{"formula": "zinc-blende HgTe(110) slab", "case": "slab thickness = 6.9 Å", "xc": "PBEsol", "surface formation energy [J m⁻²]": 0.20}
{"formula": "tetragonal NbNiAl2(100) slab", "sg": "#119", "case": "slab thickness = 3.8 Å", "xc": "PBE", "surface formation energy [J m⁻²]": 1.72}
{"formula": "trigonal ordered In0.5Ga0.5P(11-20) slab", "sg": "#156", "case": "slab thickness = 8.1 Å", "xc": "MACE-MPA-0 (machine-learned potential)", "surface formation energy [J m⁻²]": 0.52}
{"formula": "rock-salt RbF(001) slab", "case": "slab thickness = 11.5 Å", "xc": "PBE", "surface formation energy [J m⁻²]": 0.15}